First-principles data

compound	space group	method	remark	maximum local moment m_max [μB]	saturation magnetization [T]
GeV4O8	F-43m	DFT-r2SCAN	the magnetic order is undecided	1.30	0.00